Simulation summary

Compound & System & Method & Remark & Isotropic Ge-73 hyperfine coupling of the atom with the most spin (charge state 0) [MHz] \\
\hline
Ge dangling bond bonded to two Si atoms and one Ge atom near the interface between SiO2 and fully relaxed Si0.25Ge0.75(001) & d_int = 1.4 Å (in Si0.25Ge0.75, from interface #1) & HSE06 & one site in one model; this method missed its lab check & -133.5 \\
Ge dangling bond back-bonded to three Ge atoms near the nitrided GeO2/Ge(001) interface & at a depth of 0.9 Å in the Ge from interface 1 & HSE06 & one site in one model; this method missed its lab check & -154.2 \\